Computed values

| formula | space group | functional | average of the 2 shortest interatomic distances from the Na site [Å] |
|---|---|---|---|
| Cu3 Na1 O2 | P2, monoclinic | r²SCAN | 2.193 |
| Na1 O2 Y1 | C2/m, monoclinic | r²SCAN | 2.519 |